Simulation summary

Formula  System  Functional  Remark  Overall activation barrier including product desorption (maximum energy increase from any state to a subsequent one) [eV]
a-InGaZnO₄ with 6.9 OH/nm²  etch step *Ga + *OH + HCl(g) → *Ga-Cl + H2O(g) (HCl turning OH into H2O, with its Cl going to Ga), 1.16 nm^2 surface supercell  HSE06-D3(BJ)//r²SCAN+rVV10  not checked against measurements; no saddle was found; one patch of a glass that a learned potential made; the barrier from the intact adsorbed state is unknown; the surface is metastable, as it has a lower form  0.55